DFT results

M-type LuTaO4 in C2/c (+1% biaxial strain in the (001) plane) was studied in SCAN, where its calculated minimum direct band gap equals 4.741 eV.